Computed values

BaLaAgS$_{3}$ in Pnma was studied in r²SCAN+rVV10, where its electron effective mass for density of states calculations equals 0.89 m_e, its conduction band effective density of states N$_{c}$ at 300 K equals 2.1e+19 cm^-3, its energy offset of the second conduction band from the first equals 0.19 eV, its hole effective mass equals 1.3 m_e, its density of states effective mass of holes equals 1.5 m_e and its VB effective density of states at 300 K equals 4.6e+19 cm^-3.